ordered Sn0.375Ge0.375Si0.25 (R3m, rhombohedral), neutral Sn vacancy (next to 1 Ge and 3 Sn), supercell size: 32 atoms, reference: pure elements by PET-OMAD-S (machine-learned potential) => E_form 0.03 eV
ordered Sr2Al0.5Ga2.5 (Amm2, orthorhombic) by DFT (PBEsol) => polycrystalline transverse sound velocity 2.459 km/s, θD^el 268.9 K